Calculated properties

Al3InGa4As8 (P3m1) / PBE / electron effective mass m*: 0.04 m_e
ZrTi3S6O2 (Amm2) / MACE-MPA-0+D3(BJ) (machine-learned potential) / Γ-point frequency of the computational cell's topmost phonon branch: 516.9 1/cm
Mo2Cr (I4/mmm), (110) surface, 8.7 Å film / rVV10 (remark: doubtful: it includes the strain energy of another functional's geometry) / surface energy: 3.0 J m-2
rock-salt baria (Fm-3m) / PBE+D3(BJ) / reciprocal of the direction-averaged inverse hole effective mass: 1.029 m_e